Simulation summary

a-InGaZnO4 (cooling rate 270 K/ps), O atom (bonded to 1 In, 2 Ga and 1 Zn; 3.88 Å from the defect) at interstitial H (charge -1; as a hydroxyl; nearest metals Zn at 2.4 Å, Ga at 2.4 Å, Ga at 2.8 Å, Ga at 3.4 Å and Ga at 3.6 Å) by LAK on r2SCAN geometries (remark: such values missed their lab check; a learned potential made the glass; metals trap two of the electrons, and in HSE06 such forms are almost never as stable as charge +1; includes a lasting rearrangement of the glass) → ¹⁷O quadrupolar coupling constant C_Q -2.66 MHz
amorphous 1:3:2 indium-gallium-zinc oxide, O atom (bonded to 2 Ga and 2 Zn; 2.54 Å from the defect) at an O vacancy holding one H (charge -1; as H on metal; the missing O was bonded to 3 Ga and 1 Zn; nearest metals Ga at 2.0 Å, Ga at 2.2 Å, Ga at 2.4 Å, Zn at 2.4 Å and Ga at 3.0 Å) by LAK on r2SCAN geometries (remark: such values missed their lab check; a learned potential made the glass; it may ionize in a larger cell; metals trap two of the electrons, and in HSE06 such forms are almost never as stable as charge +1; includes a lasting rearrangement of the glass) → ¹⁷O quadrupolar coupling constant C_Q 4.25 MHz
amorphous 1:4:1 indium-gallium-zinc oxide, O atom (bonded to 2 Ga and 2 Zn at 1.89 to 2.33 Å), melt-quench model no. 2, without defects by HSE06 on r2SCAN geometries (remark: such values missed their lab check; a learned potential made the glass) → ¹⁷O quadrupolar coupling constant C_Q -3.80 MHz
indium zinc oxide (amorphous, 1 In per 3 Zn), O atom (bonded to 1 In and 2 Zn at 1.98 to 2.08 Å), melt-quench model no. 1, without defects by LAK on r2SCAN geometries (remark: such values missed their lab check; a learned potential made the glass) → ¹⁷O quadrupolar coupling constant C_Q 2.23 MHz
gallium zinc oxide (amorphous, 1 Ga per 1 Zn), O atom (bonded to 2 Ga and 2 Zn; 3.66 Å from the defect) at interstitial H (charge +1; as a hydroxyl; nearest metals Ga at 2.2 Å, Zn at 2.4 Å, Zn at 2.5 Å, Zn at 2.6 Å and Ga at 2.7 Å) by r²SCAN (remark: such values missed their lab check; a learned potential made the glass) → ¹⁷O quadrupolar coupling constant C_Q 3.30 MHz, electric-field-gradient (EFG) asymmetry η 0.80
amorphous 1:3:6 indium-gallium-zinc oxide, O atom (bonded to 2 Ga and 2 Zn; 2.60 Å from the defect) at an O vacancy holding two H (charge +2; as one H on metal and a hydroxyl; the missing O was bonded to 1 Ga and 3 Zn; nearest metals Ga at 1.7 Å, Zn at 2.0 Å, Zn at 2.1 Å, Zn at 2.4 Å and Ga at 3.3 Å) by LAK on r2SCAN geometries (remark: such values missed their lab check; a learned potential made the glass; includes a lasting rearrangement of the glass; the sign means little, as η is near 1) → ¹⁷O quadrupolar coupling constant C_Q -2.71 MHz
indium gallium oxide (amorphous, 2 In per 1 Ga), O atom (bonded to 4 In and 1 Ga; 3.07 Å from the defect) at an O vacancy (charge 0; the missing O was bonded to 4 In; nearest metals In at 1.9 Å, In at 2.1 Å, In at 2.2 Å, In at 2.6 Å and In at 3.6 Å) by HSE06 on r2SCAN geometries (remark: such values missed their lab check; a learned potential made the glass; it may ionize in a larger cell) → ¹⁷O quadrupolar coupling constant C_Q 0.82 MHz
indium zinc oxide (amorphous, 1 In per 1 Zn), O atom (bonded to 3 In and 1 Zn; 3.87 Å from the defect) at interstitial H (charge -1; as a hydroxyl; nearest metals Zn at 2.4 Å, Zn at 2.4 Å, Zn at 2.5 Å, In at 2.7 Å and In at 3.0 Å) by r²SCAN (remark: such values missed their lab check; a learned potential made the glass; it may ionize in a larger cell; metals trap two of the electrons, and in HSE06 such forms are almost never as stable as charge +1) → ¹⁷O quadrupolar coupling constant C_Q 3.08 MHz, electric-field-gradient (EFG) asymmetry η 0.58
indium gallium oxide (amorphous, 1 In per 1 Ga), O atom (bonded to 1 In and 2 Ga at 1.85 to 2.11 Å), melt-quench model no. 4, without defects by r2SCAN with semicore states (remark: such values missed their lab check; a learned potential made the glass) → ¹⁷O quadrupolar coupling constant C_Q 5.66 MHz
amorphous 1:1:2 indium-gallium-zinc oxide, O atom (bonded to 1 Ga and 2 Zn; 3.35 Å from the defect) at an O vacancy holding one H (charge -1; as H on metal; the missing O was bonded to 1 In, 1 Ga and 2 Zn; nearest metals Zn at 1.9 Å, Zn at 1.9 Å, In at 2.5 Å, Ga at 2.9 Å and In at 3.4 Å) by r²SCAN (remark: such values missed their lab check; a learned potential made the glass; it may ionize in a larger cell; metals trap two of the electrons, and in HSE06 such forms are almost never as stable as charge +1; includes a lasting rearrangement of the glass) → ¹⁷O quadrupolar coupling constant C_Q -3.08 MHz, electric-field-gradient (EFG) asymmetry η 0.56
amorphous 1:2:1 indium-gallium-zinc oxide, O atom (bonded to 2 In and 2 Zn; 3.28 Å from the defect) at an O vacancy holding one H (charge +1; as H on metal; the missing O was bonded to 1 In, 2 Ga and 1 Zn; nearest metals Zn at 1.9 Å, In at 2.0 Å, Ga at 2.4 Å, Ga at 2.9 Å and Ga at 3.2 Å) by LAK on r2SCAN geometries (remark: such values missed their lab check; a learned potential made the glass; includes a lasting rearrangement of the glass) → ¹⁷O quadrupolar coupling constant C_Q -2.41 MHz
Ga2O3 with an amorphous structure, O atom (bonded to 4 Ga; to 3 Ga without the defect; 2.76 Å from the defect) at an O vacancy (charge +2; the missing O was bonded to 3 Ga; nearest metals Ga at 1.7 Å, Ga at 2.0 Å, Ga at 2.0 Å, Ga at 3.0 Å and Ga at 3.5 Å) by LAK on r2SCAN geometries (remark: such values missed their lab check; a learned potential made the glass; includes a lasting rearrangement of the glass) → ¹⁷O quadrupolar coupling constant C_Q -3.38 MHz
amorphous 4:2:3 indium-gallium-zinc oxide, O atom (bonded to 2 In, 1 Ga and 1 Zn; 2.62 Å from the defect) at an O vacancy holding one H (charge -1; as H on metal; the missing O was bonded to 3 In and 1 Zn; nearest metals In at 2.2 Å, In at 2.2 Å, Zn at 2.3 Å, In at 2.3 Å and Ga at 3.2 Å) by HSE06 on r2SCAN geometries (remark: such values missed their lab check; a learned potential made the glass; it may ionize in a larger cell; metals trap two of the electrons, and in HSE06 such forms are almost never as stable as charge +1) → ¹⁷O quadrupolar coupling constant C_Q 1.51 MHz
amorphous In-Ga-Zn oxide (In:Ga:Zn = 2:2:1), O atom (bonded to 1 In, 1 Ga and 1 Zn; to 2 Ga and 1 Zn without the defect; 2.74 Å from the defect) at interstitial H (charge -1; as H on metal; nearest metals Ga at 1.6 Å, Ga at 2.4 Å, Zn at 2.5 Å, Zn at 3.0 Å and In at 3.5 Å) by LAK on r2SCAN geometries (remark: such values missed their lab check; a learned potential made the glass; usually not the lowest form at this charge; includes a lasting rearrangement of the glass) → ¹⁷O quadrupolar coupling constant C_Q -4.78 MHz
amorphous In-Ga-Zn oxide (In:Ga:Zn = 2:1:1), O atom (bonded to 1 In and 2 Ga; 3.49 Å from the defect) at an O vacancy (charge +2; the missing O was bonded to 1 In and 2 Ga; nearest metals In at 2.1 Å, Ga at 2.6 Å, Ga at 2.7 Å, Zn at 3.2 Å and In at 3.3 Å) by HSE06 on r2SCAN geometries (remark: such values missed their lab check; a learned potential made the glass) → ¹⁷O quadrupolar coupling constant C_Q 4.55 MHz
amorphous 3:2:1 indium-gallium-zinc oxide, O atom (bonded to 4 In at 2.06 to 2.54 Å), melt-quench model no. 2, without defects by r2SCAN with semicore states (remark: such values missed their lab check; a learned potential made the glass) → ¹⁷O quadrupolar coupling constant C_Q 2.50 MHz